Simulation summary

| compound | symmetry | case | method | result |
|---|---|---|---|---|
| SnCdSeTe | Ima2, No. 46 | - | DFT (r2SCAN) | lattice constant a 7.144 Å; lattice constant b 7.763 Å; lattice constant c 8.464 Å; density 6.194 g/cm³; mean distance to the nearest neighbour 2.832 Å |
| AuB3P3 | Pm, No. 6 | - | DFT (PBE) | volume 17 Å³ per atom |
| Al3BiLa2O9 | P-3m1, No. 164 | - | DFT (PBEsol) | theoretical smallest direct gap 2.925 eV |
| ZrAl6SrO12 | C2, No. 5 | (100) plane strained biaxially by -2% | DFT (PBE) | volume 12 Å³ per atom |